{"compound": "Ga0.75Sc0.25N, layered hexagonal, buckling suppressed by constraint, Gd dopant on 12.5% of cation sites", "system": "fully relaxed, single Ga30Sc12Gd6N48 SQS", "method": "r2SCAN+rVV10", "volume per cation site [Å³]": 24.78, "c/a ratio": 1.330}
{"compound": "RuOBr⁺ formation from gas-phase RuO2Br (e⁻ + RuO2Br → RuOBr⁺ + O + 2e⁻)", "method": "B2GP-PLYP-D3(BJ)//ωB97X-D3(BJ)", "remark": "not checked against measurements; a ground state's spin is unsure", "thermochemical threshold energy at 0 K [eV]": 14.15}
{"compound": "bare Ru(0001)", "system": "tricarbonyl(2,3-dimethylbutadiene)ruthenium adsorbed on a full inhibitor layer of pyridine (bound by pyridine → pyridine*; 2.5 per nm²), 1.57 nm² cell, gas at 10 Pa", "method": "transition-state theory on rev-vdW-DF2//r2SCAN+rVV10", "remark": "not checked against measurements; it binds more strongly between the inhibitors; with estimated vibrations", "log10 of the equilibrium fractional coverage by the intact molecule, ignoring reactions (250 °C)": -9.5}
{"compound": "4H-SiC", "space_group": "P63mc", "system": "Cl on C's site, on the hexagonal site of C, net spin 0 μB at charge +1 and 1 μB at charge 0", "method": "HISS", "remark": "the spin is unsure; such barriers missed their lab check, and real ones can be far lower", "Marcus capture barrier (electron capture at charge +1) [eV]": 0.00, "Marcus capture barrier (hole capture at charge 0) [eV]": 1.52}
{"compound": "Cl transfer from adsorbed SiCl2I to the Si/Ti-terminated C54-TiSi2(131) surface (unit cell with a < b < c) to give SiClI* and Cl*", "method": "rev-vdW-DF2", "remark": "not checked against measurements", "reaction energy (each species adsorbed separately) [eV]": -1.14}
{"compound": "dissociation of adsorbed CH3NC into adsorbed CH2NC and H on Rh(111)", "method": "r2SCAN+rVV10//rev-vdW-DF2", "remark": "the same calculation in rev-vdW-DF2 missed its lab check; the slab's lower magnetic state isn't used", "activation barrier from the adsorbed reactant [eV]": 0.76}
{"compound": "bare Mo(110)", "system": "Mo(CO)6 adsorbed on a full inhibitor layer of pyridine (bound by pyridine → C5H4N* + ½ H2; 4.6 per nm²), 1.54 nm² cell", "method": "r2SCAN+rVV10", "remark": "not checked against measurements", "molecular adsorption energy (negative if bound) [eV]": -0.44}
{"compound": "gas-phase dissociative electron attachment e⁻ + YMe2(OH) → YMe(OH) + CH3⁻", "method": "ωB97M-V//ωB97X-D3(BJ)", "remark": "not checked against measurements", "thermochemical threshold energy at 0 K [eV]": 2.80}
{"compound": "polar orthorhombic Hf0.5Zr0.5O2 with Si substituting for 6.25% of the cations", "system": "film orientation (111), biaxial strain -2%, one Hf15Zr15Si2O64 SQS, switching path: uniform, via tetragonal", "method": "HSE06 on r2SCAN+rVV10 geometries", "remark": "the tetragonal structure is distorted", "computed band gap (at the transition state) [eV]": 5.62}
{"compound": "the gas-phase dissociation MoCl4(NEt2) → MoCl3(NEt2) + Cl", "method": "B2GP-PLYP-D3(BJ)//ωB97X-D3(BJ)", "remark": "not checked against measurements", "bond dissociation energy at 0 K [eV]": 2.50}
{"compound": "HfO2 + 9.38 at.% Co (cation basis), orthorhombic Pbca, antipolar, with 4.69% of O sites empty to balance the dopant charge", "system": "fully relaxed, single Hf29Co3O61 SQS", "method": "r2SCAN+rVV10", "remark": "not checked against measurements", "energy relative to the polar Pca21 phase [meV per formula unit]": -13.6}
{"compound": "tetragonal Pt-Ga compound Pt3Ga", "space_group": "I4/mcm, #140", "system": "r²SCAN geometry", "method": "DFT (r2SCAN)", "remark": "the lattice has imaginary phonons at 295 K in one or more functionals", "product ρλ of resistivity and mean free path (constant mean free path, along a) [×10⁻¹⁶ Ω m²]": 12.2, "product ρλ of resistivity and mean free path (constant mean free path, along c) [×10⁻¹⁶ Ω m²]": 15.3, "product ρλ of resistivity and mean free path (constant mean free path, from the conductivity's mean over directions) [×10⁻¹⁶ Ω m²]": 13.1}
{"compound": "CaAuSn", "space_group": "Imm2", "system": "r2SCAN structure, axes a < b < c", "method": "r2SCAN with spin–orbit coupling", "ballistic conductance per area (across the (001) plane) [×10¹⁵ S/m²]": 0.206, "ballistic conductance per area (across the (100) plane) [×10¹⁵ S/m²]": 0.235, "ballistic conductance per area (across the (010) plane) [×10¹⁵ S/m²]": 0.335, "ballistic conductance per area (across the (110) plane) [×10¹⁵ S/m²]": 0.280, "ballistic conductance per area (across the (101) plane) [×10¹⁵ S/m²]": 0.225, "ballistic conductance per area (across the (011) plane) [×10¹⁵ S/m²]": 0.303}
{"compound": "reactant complex of the gas-phase reaction HfCp2Cl2 + Si(OH)2(OSiH3)2 → Hf(OSi(OH)(OSiH3)2)Cp2Cl + HCl", "system": "singlet; second reactant: a molecular model of a geminal silanol; surface modeled: silica", "method": "ωB97X-D3(BJ)", "H-Cl distance (bond that the reaction forms) [Å]": 2.23, "H-Cl Mayer bond order (bond that the reaction forms)": 0.10}
{"compound": "one Ru atom incorporated in the a-SiC:H network with 42% H", "system": "energetically preferred site of each cell, arithmetic mean over cells", "method": "DFT (r2SCAN)", "remark": "not checked against measurements; the glass is a bond-switching model; inside a band", "transition level above valence band (+2/+1) [eV]": -0.12}
{"compound": "an isolated pair of neutral H and Al atoms", "system": "lowest electronic state found, the interaction energy over the bare nuclei's repulsion", "method": "scalar-relativistic r2SCAN", "remark": "not checked against measurements", "screening function (0.05 Å apart)": 0.732, "screening function (0.07 Å apart)": 0.661, "screening function (0.1 Å apart)": 0.573, "screening function (0.125 Å apart)": 0.509, "screening function (0.15 Å apart)": 0.452, "screening function (0.2 Å apart)": 0.358}